InGaAs (In content 37.8%) (space group F-43m), random alloy; r2SCAN+rVV10; mean nearest neighbour distances (In–As): 2.61 Å; mean nearest neighbour distances (Ga–As): 2.46 Å
Hg0.939Pb0.061Te (space group F-43m), random alloy; r2SCAN+rVV10 (remark: The cell didn't keep the structure that is given, since its atoms moved up to 2.0 Å from their sites, so its values are those of a distorted form; The semilocal gap was 0.24 eV narrower at other k-points than at the end members' valleys, so the gap is too wide by about that); volume: 34.8 Å³/atom
LuY3O6 (space group C2), Mg on Lu's site, site 4c at 0.25 0.28 0.22; HSE06; transition level above valence band (+1/-1): 1.11 eV; transition level below conduction band (+1/-1): 4.48 eV
SrSn3 (space group R-3m), neutral Sr vacancy, site 6c at 0 0 0.14, Sr-rich; r²SCAN; formation energy: 2.50 eV
InAl2P3 (space group Cc), O on P's site, site 4a at 0.14 0.09 0.39; r2SCAN with HSE06 band edges (remark: further charges may be stable); transition level above valence band (+1/-1): 1.32 eV; transition level below conduction band (+1/-1): 1.00 eV
chalcopyrite copper aluminium diselenide, chromium atom occupying a copper lattice site (CrCu); r2SCAN with HSE06 band edges; emission width at 300 K (electron capture at charge +1): 0.23 eV
Ag2InGaTe2Se2 (space group C2), (110) surface, ending in Se over In and, on the other side, ending in Ag over Te; r2SCAN+rVV10; mean surface energy: 0.41 J/m²; mean tensile surface stress averaged over directions: 0.2 N/m
SrAl2O4 (space group P63), interstitial H, in the growth that favours it most; r2SCAN with HSE06 band edges; formation energy with Fermi level at valence band top (charge +1): -1.93 eV; formation energy with Fermi level at valence band top (charge 0): 2.97 eV; formation energy with Fermi level at valence band top (charge -1): 5.92 eV
double perovskite Sr2ZnMoO6 (space group I4/m), nitrogen atom occupying an oxygen lattice site (NO), reduced coordinates (0, 0, 0.26), position 4e; r2SCAN with HSE06 band edges; transition level above valence band (+3/+2): 1.19 eV; transition level below conduction band (+3/+2): 2.45 eV
gallium(III) arsenide, hydrogen–gallium defect pair (H_i–Ga_As); HSE06; binding energy (positive if they attract) (Ga_As(0) + H_i(+1) → Ga_As–H_i(+1)): 1.10 eV; binding energy (positive if they attract) (Ga_As(-1) + H_i(+1) → Ga_As–H_i(0)): 1.35 eV; binding energy (positive if they attract) (Ga_As(-2) + H_i(+1) → Ga_As–H_i(-1)): 1.64 eV
Mg3MoN4 (space group Pmn2_1), hydrogen interstitial (H_i); r2SCAN with HSE06 band edges; transition level above valence band (+1/-1): 2.95 eV; transition level below conduction band (+1/-1): 1.30 eV
CaRh3B2 (space group P6/mmm), neutral calcium monovacancy (VCa), under calcium-rich conditions; r²SCAN; unrelaxed formation energy: 2.75 eV; change of net moment: 0.0 μB
Pd2Ag5Al (space group Pbam), vacancy-mediated silver self-diffusion, path: the easiest that leads in all three directions; r2SCAN on a learned potential's paths; migration barrier in all three directions: 0.55 eV
arsenopyrite-type RhP2 (space group P21/c), Se on P's site, site 4e at 0.34 0.62 0.13; r2SCAN with HSE06 band edges (remark: further charges may be stable); transition level above valence band (+1/0): 0.78 eV; transition level below conduction band (+1/0): 0.04 eV
MgPt3O8 (space group R-3m); r2SCAN+rVV10; layer strain when freed: -0.3 %; layer spacing in the crystal: 4.22 Å; shortest contact between layers: 2.88 Å
La6Ti3O5Se9 (space group C2/m), (100) face, a half layer of Se termination above LaSe2; r²SCAN; work function: 4.56 eV